Computed values

SrAg2GaGe (I4mm)
functional: HISS
calculated VBM–CBM gap: 0.00 eV

Ca2HgZnTe4 (#160)
functional: GW (G₀W₀@HSE06)
calculated VBM–CBM gap: 1.66 eV

Cs3CuF6 (#2), at 6 GPa
functional: HISS
calculated VBM–CBM gap: 4.76 eV

CuI (#216), on the lattice of CuAt
functional: HSE06 hybrid DFT
calculated VBM–CBM gap: 2.43 eV
experiment: unstrained CuI (F-43m): band gap 3.0 eV

wurtzite CdO (#186)
functional: r2SCAN meta-GGA
calculated VBM–CBM gap: 0.16 eV
experiment: CdO (Fm-3m): optical gap 2.1 eV (mostly optical data, may exceed electronic gap)

Mg2PbHg3Se3Te3 (#8)
functional: WC
calculated VBM–CBM gap: 0.55 eV

SbSeI (#156)
functional: HSE06+D3(BJ)
calculated VBM–CBM gap: 1.55 eV
experiment: SbSeI (Pnma): optical gap 1.66 eV (single crystal, 300 K, optical transmission)

ZnSiS3 (#148)
functional: GW (G₀W₀@r2SCAN)
calculated VBM–CBM gap: 3.02 eV

PtAlPb (#216)
functional: HSE06 hybrid DFT
calculated VBM–CBM gap: 0.00 eV

ScRhNiCd (#216)
functional: HSE06 hybrid DFT
calculated VBM–CBM gap: 0.00 eV

YMoO3 (#62), +1.2% uniaxial strain along [001]
functional: HSE06 hybrid DFT
remark: not the ground state
calculated VBM–CBM gap: 1.68 eV

H3SBr (#160)
functional: r2SCAN-L
calculated VBM–CBM gap: 4.65 eV

Sn4S5Te3 (P3m1)
functional: r2SCAN+SOC
calculated VBM–CBM gap: 0.00 eV

Ag4Pd2GaAl (P-6m2)
functional: HSE06 hybrid DFT
calculated VBM–CBM gap: 0.00 eV

BaCaNiSbO6 (#216)
functional: TM
calculated VBM–CBM gap: 0.00 eV

Sc2InN3 (#164)
functional: GW (G₀W₀@r2SCAN)
calculated VBM–CBM gap: 2.14 eV